Calculated properties

Calculations on a neutral As vacancy (next to 4 Ga) in trigonal InGa₂NAs₂ (P3m1) (24-atom cell) with DFT (PBEsol) yield a calculated electronic gap between occupied and empty levels of 0.000 eV.
Calculations on a Mg dopant on a Sc site in C15 ScAl₂ (1 in 8) with DFT (PBEsol) yield a substitutional energy of 1.35 eV.